First-principles data

Formula, Symmetry, System, Theory, Remark, E_f [eV]
Pd9In2Sb, No. 123, "In_Pd^0 (site 4 of 4), relative to the pure elements, supercell of 24 atoms", r2SCAN meta-GGA, -, -0.34
AlBrI2, No. 8, "Al_i^0, relative to the pure elements, supercell of 36 atoms", r2SCAN+D3(BJ), -, 2.75
TaPt, No. 51, "V_Ta^0 (site 2 of 2), Ta-rich environment, 24 atoms per supercell", GAM, doubtful: it includes the strain energy of another functional's geometry, 2.89
Ti2WAl, No. 225, "V_W^0, relative to the pure elements, supercell of 32 atoms", HSE06 hybrid DFT, doubtful: it includes the strain energy of another functional's geometry, 1.08
Zr3TiAs4, No. 156, "V_As^0 (site 2 of 4), relative to the pure elements, supercell of 32 atoms", DFT (PBEsol), -, 3.88
SrPdF6, No. 148, "V_F^0, relative to the pure elements, supercell of 32 atoms", WC, doubtful: it includes the strain energy of another functional's geometry, 2.61
V2Cr2GaSe8, No. 44, "v_Cr^0, relative to the pure elements, supercell of 26 atoms", DFT (PBEsol), -, 2.16
In3Ga4As7, No. 146, "V_As^0 (site 1 of 3), relative to the pure elements, supercell of 28 atoms", r2SCAN meta-GGA, -, 3.10
Hf3Ge, No. 1, "V_Ge^0, Ge-rich environment, 32 atoms per supercell", DFT (PBEsol), -, 3.86
CdZnS2, No. 25, "V_Zn^0 (site 1 of 2), relative to the pure elements, supercell of 24 atoms", DFT-LDA, doubtful: it includes the strain energy of another functional's geometry, 4.19
MoFeRhNi, I-4m2, "neutral Fe-on-Ni antisite, 36-atom cell, from the pure elements", SOGGA11, doubtful: it includes the strain energy of another functional's geometry, 0.21
Sr2Rh3Sn, No. 166, "Sn_Rh^0, relative to the pure elements, supercell of 24 atoms", PET-MAD-S 1.6 (machine-learned potential), -, -0.28